crystal; space group; case; functional; workfunction [eV]
tetragonal Ga₄Eu; I4/mmm; (100) surface, film thickness 4.3 Å; hybrid DFT (HSE06); 4.14
Mo₃Ti; -; film with its surfaces parallel to the (010) planes, ~9 Å thick ({110} of the parent cubic lattice), outermost Ti replaced by Al; hybrid DFT (HSE06); 4.65
BaPt4Si4; I4/m; (100) surface, 16.9 Å film; DFT (PBEsol); 4.29
Al₃PtRu₂; -; film with its surfaces parallel to the (101) planes, approx. thickness: 11 Å, orientation: {310} (parent cubic basis); BEEF-vdW; 4.13
tetragonal Zn₂CuY₃; P4/mmm; (110) surface, film thickness 9.8 Å; BEEF-vdW; 3.53
orthorhombic Ni₂CoMo₃Si₃; Imm2; (010) surface, film thickness 4.0 Å; DFT (PBEsol); 4.76
Ta2MoGa; P4/mmm; (110) surface, 9.4 Å film; rMS-RPBEl; 4.77
Cu₄Ni₂Y; -; film with its surfaces parallel to the (101) planes, ≈8-Å-thick layer, indices in the ordered crystal's lattice basis; DFT (PBEsol); 4.71
orthorhombic NiScSi₃; Cmmm; (100) surface, film thickness 5.7 Å; hybrid DFT (HSE06); 4.67
orthorhombic La₃B₂N₄; Immm; (100) surface, film thickness 3.6 Å; N12; 2.28
MgZrPd2; Fm-3m; (110) surface, 4.6 Å film; hybrid DFT (HSE06); 3.80
tetragonal Al₂Ru₃Mo; P4/mmm; (110) surface, film thickness 6.3 Å; DFT (LDA); 4.85
NiPdCaP₂; -; film with its surfaces parallel to the (100) planes, thickness t ≈ 8 Å; DFT (PBEsol); 3.97
monoclinic PtSeTe; C2/m; (010) surface, film thickness 9.9 Å; hybrid DFT (HSE06); 5.17
cubic ordered Mg₀.₅Zn₀.₅Ag; Fm3̄m; (110) surface, film thickness 11.3 Å; hybrid DFT (HSE06); 4.28
TiTaSi; -; (100) film, about 11 Å thick (on the ordered crystal's own axes), with Nb for the outermost Ti; hybrid DFT (HSE06); 4.25